Simulation summary

| compound | symmetry | system | experiment | theory | remark | formation enthalpy [eV/atom] |
|---|---|---|---|---|---|---|
| ScCuSTe | Pmm2 | - | - | DFT (PBEsol) | - | -0.97 |
| Rb4CuAsBr3 | P-6m2, No. 187 | - | - | DFT (PBE) | - | -1.16 |
| SnS2 | Imma, No. 74 | - | SnS2 (P-3m1): formation enthalpy -154 kJ/mol, or -0.532 eV/atom (298 K) | r²SCAN+D3(BJ) | doubtful: it includes the strain energy of another functional's geometry | -0.42 |
| Ba3SeTe2 | P3m1 | P3m1 order with 12% unlike pairs | - | DFT (PBE) | doubtful: it includes the strain energy of another functional's geometry | -1.81 |
| Fe2MnPt3Ni2 | Pmmm, No. 47 | - | - | DFT (PBE) | not the ground state; doubtful: it includes the strain energy of another functional's geometry | -0.20 |
| NaLaZr2O6 | Cm, No. 8 | - | - | SevenNet-0 (machine-learned potential) | - | -3.13 |
| Mn3Al | I4/mmm, No. 139 | - | - | PET-OMat-S (machine-learned potential) | - | -0.16 |
| Gd2FeIn8 | P4/mmm, No. 123 | - | - | PBE+U | - | -0.26 |
| ordered W0.75Mo0.25S1.25Se0.75 | Cm, No. 8 | - | - | r2SCAN meta-GGA | doubtful: it includes the strain energy of another functional's geometry | -0.79 |
| Ti2Ru4IrAl3 | P4mm | - | - | RPBE | doubtful: it includes the strain energy of another functional's geometry | -0.77 |
| HfMnB | P-62m, No. 189 | - | - | MACE-MPA-0 (machine-learned potential) | - | -0.61 |
| Y2Ni3AsCl | R3m | - | - | DFT (PBE) | - | -0.58 |